Q: What does HSE06 give for a boron substitutional next to a zinc substitutional (BSi–ZnSi) in elemental silicon (Si) (charge 0, spin 1/2, about Cs symmetry, nucleus: Si with 4 Si at 2.36 to 2.37 Å, 3.81 Å from the atom with the most spin, mean of 2 alike, the lower in isotropic coupling's size of 2 such) (remark: the ground state is unsure; probably depends on the cell's size; the isotropic part lacks core polarization)?
A: The ²⁹Si a_iso is -6.34 MHz and the ²⁹Si anisotropic hyperfine parameter b (with A∥ = a + 2b) is -3.08 MHz.